HSEsol gives Sb replacing Mg (Sb_Mg) in ordered Mg0.5Cd0.5Te (space group P3m1, #156) (1 in every 9 substituted) (remark: doubtful) a total magnetic moment per cell of 1 Bohr magnetons.

PBE predicts that a neutral F interstitial defect (F_i) in ordered Hf0.25Zr0.75O2 (space group Pmm2, #25) (24-atom supercell) has a total magnetic moment per cell of 0.988 Bohr magnetons and a maximum spin magnetic moment on a single atom of 0.101 Bohr magnetons.